First-principles data

r2SCAN predicts that an O atom (bonded to 3 In; 2.89 Å from the defect) at interstitial H (charge +1; as a hydroxyl; nearest metals Ga at 2.4 Å, Ga at 2.6 Å, In at 2.7 Å, In at 2.8 Å and Ga at 2.9 Å) in a-InGaZnO₄ (cooling rate 270 K/ps) (remark: such values missed their lab check; a learned potential made the glass) has a quadrupole coupling C_Q of ¹⁷O of 4.36 MHz and a field-gradient asymmetry η of 0.58.
LAK on r²SCAN geometries predicts that an O atom (bonded to 1 In, 1 Ga and 2 Zn at 1.85 to 2.20 Å) in amorphous mixed oxide of indium, gallium and zinc in the atomic proportions 2:1:2 (pristine structure from quench run 4) (remark: such values missed their lab check; a learned potential made the glass) has a quadrupole coupling C_Q of ¹⁷O of -2.13 MHz.
HSE06 on r²SCAN geometries gives an O atom (bonded to 2 In and 2 Zn; 3.66 Å from the defect) at interstitial H (charge -1; as H on metal; nearest metals Zn at 1.7 Å, In at 1.9 Å, In at 3.0 Å, In at 3.3 Å and Ga at 3.4 Å) in amorphous In-Ga-Zn oxide (In:Ga:Zn = 3:1:1) (remark: such values missed their lab check; a learned potential made the glass; usually not the lowest form at this charge) a quadrupole coupling C_Q of ¹⁷O of -3.22 MHz.
HSE06 on r²SCAN geometries gives an O atom (bonded to 2 Ga and 1 Zn; 3.45 Å from the defect) at an O vacancy (charge 0; the missing O was bonded to 1 Ga and 2 Zn; nearest metals Ga at 1.4 Å, Zn at 1.6 Å, Zn at 2.2 Å, Ga at 3.1 Å and Ga at 3.5 Å) in amorphous Ga-Zn-O with Ga:Zn = 1:1 (remark: such values missed their lab check; a learned potential made the glass; the sign means little, as η is near 1) a quadrupole coupling C_Q of ¹⁷O of 5.13 MHz.
LAK on r²SCAN geometries predicts that an O atom (bonded to 3 Ga; 3.75 Å from the defect) at an O vacancy holding two H (charge 0; as two H on metals; the missing O was bonded to 3 Ga; nearest metals Ga at 1.6 Å, Ga at 1.8 Å, Ga at 2.7 Å, Ga at 2.8 Å and Ga at 3.4 Å) in Ga₂O₃ with an amorphous structure (remark: such values missed their lab check; a learned potential made the glass) has a quadrupole coupling C_Q of ¹⁷O of 5.70 MHz.
LAK on r²SCAN geometries gives an O atom (bonded to 3 Ga at 1.84 to 1.88 Å) in amorphous mixed oxide of indium, gallium and zinc in the atomic proportions 1:3:2 (pristine structure from quench run 7) (remark: such values missed their lab check; a learned potential made the glass) a quadrupole coupling C_Q of ¹⁷O of 5.74 MHz.